First-principles data

Compound, Space group, Theory, Magnetic moment per atom [μB per atom]
CaGa2I4, C2/m, r²SCAN+rVV10, 0.00